First-principles data

| Compound | Space group | Theory | Result |
|---|---|---|---|
| WCo2Pt | P4/mmm | SevenNet-0 (machine-learned potential) | C<sub>44</sub> 101.7 GPa; Poisson's ratio (Voigt–Reuss–Hill average) 0.363; isotropic aggregate V<sub>P</sub> 4.995 km/s; v<sub>t</sub> (polycrystal) 2.315 km/s; Debye temperature from elastic constants 330.1 K |
| Ru<sub>2</sub>RhNi<sub>2</sub>Al<sub>5</sub> | R-3m, #166 | SevenNet-l3i5 (machine-learned potential) | C<sub>44</sub> 47.56 GPa; Poisson's ratio (Voigt–Reuss–Hill average) 0.376; isotropic aggregate V<sub>P</sub> 6.224 km/s; v<sub>t</sub> (polycrystal) 2.772 km/s; Debye temperature from elastic constants 395.6 K |
| TaNiCo2 | P4/mmm | EAM (force field) | C<sub>44</sub> 114.8 GPa; Poisson's ratio (Voigt–Reuss–Hill average) 0.333; isotropic aggregate V<sub>P</sub> 5.214 km/s; v<sub>t</sub> (polycrystal) 2.612 km/s; Debye temperature from elastic constants 379.1 K |
| Ga3NP2 | P3m1 | DFT-PBEsol | C<sub>44</sub> 50.09 GPa; Poisson's ratio (Voigt–Reuss–Hill average) 0.275; empirically predicted hardness H<sub>V</sub> 7.926 GPa; isotropic aggregate V<sub>P</sub> 6.048 km/s; v<sub>t</sub> (polycrystal) 3.372 km/s; Debye temperature from elastic constants 433.9 K |
| CaCdAl<sub>4</sub>Ge<sub>2</sub> | R-3m, #166 | PET-OMat-S (machine-learned potential) | C<sub>44</sub> 19.22 GPa; Poisson's ratio (Voigt–Reuss–Hill average) 0.335; isotropic aggregate V<sub>P</sub> 4.366 km/s; v<sub>t</sub> (polycrystal) 2.176 km/s; Debye temperature from elastic constants 259.9 K |
| FeCo3Ni3 | R3m | SevenNet-0 (machine-learned potential) | C<sub>44</sub> 44.61 GPa; Poisson's ratio (Voigt–Reuss–Hill average) 0.151; isotropic aggregate V<sub>P</sub> 4.046 km/s; v<sub>t</sub> (polycrystal) 2.594 km/s; Debye temperature from elastic constants 386.9 K |
| SrPbMgH<sub>6</sub> | P3m1, #156 | PET-MAD-S 1.6 (machine-learned potential) | C<sub>44</sub> 16.83 GPa; Poisson's ratio (Voigt–Reuss–Hill average) 0.274; isotropic aggregate V<sub>P</sub> 3.340 km/s; v<sub>t</sub> (polycrystal) 1.864 km/s; Debye temperature from elastic constants 263.4 K |
| In<sub>5</sub>AlAs<sub>4</sub>Sb<sub>2</sub> | P3m1, #156 | PET-OMAD-S (machine-learned potential) | C<sub>44</sub> 20.89 GPa; Poisson's ratio (Voigt–Reuss–Hill average) 0.302; empirically predicted hardness H<sub>V</sub> 3.426 GPa; isotropic aggregate V<sub>P</sub> 3.849 km/s; v<sub>t</sub> (polycrystal) 2.050 km/s; Debye temperature from elastic constants 221.1 K |